Simulation summary

Q: What does r²SCAN give for BaSb2B4O12 [#15]?
A: The isochoric specific heat at 298 K is 0.470 J/(g K).

Task: estimate the r²SCAN+U result for FeSbO4 [#65].
Answer: isochoric specific heat at 298 K 0.454 J/(g K)

Task: estimate the r²SCAN+rVV10 result for Ba6TeSe2S3 [C2/m].
Answer: isochoric specific heat at 298 K 0.241 J/(g K)

Q: What does r²SCAN+rVV10 give for In2Sr3As4 [#15]?
A: The isochoric specific heat at 298 K is 0.274 J/(g K).

Q: What does r²SCAN give for Y2BaGeN4 [#63]?
A: The isochoric specific heat at 298 K is 0.365 J/(g K).

Q: What does r²SCAN give for Na2BaMgP2O8 [#147]?
A: The isochoric specific heat at 298 K is 0.621 J/(g K).

Task: estimate the r²SCAN result for NiBa2N2 [#139].
Answer: isochoric specific heat at 298 K 0.302 J/(g K)

Task: estimate the r²SCAN result for NaPr2(SO4)2F3 [C2/c].
Answer: isochoric specific heat at 298 K 0.515 J/(g K)